Computed values

monoclinic ZrO2 [P21/c], Cl on O's site, charge +3, on the O site with 3 Zr at 2.05 to 2.16 Å, atom: O with 1 Cl at 1.80 Å and 3 Zr at 2.21 to 2.39 Å, 1.8 Å from the defect; r²SCAN ΔSCF (remark: such values missed their lab check; metastable, as the same atoms form a lower defect); ΔEB(O 1s) relative to the same site in the perfect lattice: 2.04 eV; O 1s core-level binding energy shift relative to the average over O sites in the perfect crystal: 1.82 eV; initial-state O 1s binding-energy shift with respect to the corresponding site in the pristine crystal: 2.58 eV; core-hole screening component of the oxygen 1s XPS chemical shift vs. the same crystallographic site in the defect-free crystal: -0.54 eV
aminated monoclinic HfO2(001) with 3.8 × 10¹⁴ cm⁻² bridging NH2 and 3.8 × 10¹⁴ cm⁻² bridging OH, O atom (bonded to H and C, and to Hf of the surface; accepting an H bond from N, donating an H bond to O) of intact adsorbed iPrOH, coverage 0.95 × 10¹⁴ cm⁻²; PBEsol ΔSCF on r²SCAN+rVV10 geometries (remark: not checked against measurements; the surface is metastable, as it has a lower form); O 1s core-level shift (CLS) vs. O bonded to H and C in gas-phase iPrOH: -0.87 eV
amorphous ZrO2/amorphous SiO2 heterostructure, O atom (bonded to 1 H at 0.96 Å, 1 Si at 1.67 Å and 1 Zr at 2.28 Å; bonded to the added H; 1.6 Å into the amorphous SiO2 from the interface) at interstitial H (charge +1; 2.0 Å into the amorphous SiO2 from the interface) in a stack; r²SCAN ΔSCF on HSE06 geometries (remark: atoms' shifts narrowly missed their lab check; one small model of the interface; includes this model's interface dipole; not converged with the cell's size); core-level shift (CLS) of O 1s from its mean binding energy inside the pristine (defect-free) amorphous ZrO2: 3.65 eV
amorphous oxide of In and Ga in the atomic ratio 2:1, O atom (neighbours Ga at 1.93 Å (which has 4 O), In at 2.10 Å (6 O), In at 2.17 Å (6 O), In at 2.34 Å (7 O)), defect-free, melt-quenched sample 4; HSE06 ΔSCF on r²SCAN geometries (remark: not checked against measurements; a learned potential made the glass); O 1s binding energy relative to the average for oxygen in the defect-free film: 0.10 eV
amorphous SiO2/amorphous InGaZnO4 heterostructure, O atom (bonded to 1 H at 1.01 Å, 1 Zn at 2.09 Å and 2 In at 2.14 to 2.21 Å; bonded to the added H; 2.3 Å into the amorphous InGaZnO4 from the interface) at a Ga vacancy with added 2 H (charge -1; 2.4 Å into the amorphous InGaZnO4 from the interface) in a stack; PBEsol ΔSCF on HSE06 geometries (remark: atoms' shifts narrowly missed their lab check; one small model of the interface; includes a wider rearrangement of the stack; atoms move off their sites); core-level shift (CLS) of O 1s from its mean binding energy inside the pristine (defect-free) amorphous InGaZnO4: 0.85 eV; O 1s core-level shift in the initial-state approximation, relative to the average for atoms inside the amorphous InGaZnO4 in the absence of the defect: 0.29 eV; screening contribution to the O 1s binding-energy shift with respect to the average inside the a-InGaZnO4 without the defect: 0.56 eV
amorphous oxide of In and Zn in the atomic ratio 2:1, O atom (neighbours In at 2.07 Å (which has 5 O), In at 2.10 Å (5 O), In at 2.13 Å (5 O); 2.63 Å from the defect) at an O vacancy (charge 0; the missing O was bonded to 3 In and 1 Zn; nearest metals In at 1.6 Å, In at 2.1 Å, In at 2.4 Å, Zn at 2.7 Å and In at 3.7 Å); r²SCAN ΔSCF (remark: not checked against measurements; a learned potential made the glass; it may ionize in a larger cell); O 1s binding energy relative to the average for oxygen in the defect-free film: -0.18 eV
amorphous 10:1:1 indium-gallium-zinc oxide, O atom (neighbours Ga at 1.84 Å (which has 4 O), Zn at 1.87 Å (4 O), In at 2.12 Å (5 O); 3.0 Å from the defect) at interstitial H (charge -1; as H on metal; nearest metals In at 1.8 Å, In at 2.8 Å, Zn at 2.9 Å, Ga at 3.2 Å and In at 3.2 Å); r²SCAN ΔSCF (remark: not checked against measurements; a learned potential made the glass; usually not the lowest form at this charge; includes a lasting rearrangement of the glass; without the cell's charged background, about 0.2 eV higher per unit of positive charge); O 1s binding energy relative to the average for oxygen in the defect-free film: 0.01 eV
Si4O5N2 on (001)-oriented Si, added O atom (bonded to 2 Si at 1.64 to 1.68 Å with an angle of 147°; at the interface) at a Si dangling bond (backed by three Si, a model of the Pb1 centre) with added O (charge +1; 0.5 Å into the Si from the interface) in a stack; r²SCAN ΔSCF on HSE06 geometries (remark: atoms' shifts narrowly missed their lab check; one small model of the interface); core-level shift (CLS) of O 1s from its mean binding energy inside the pristine (defect-free) amorphous Si4O5N2: -0.53 eV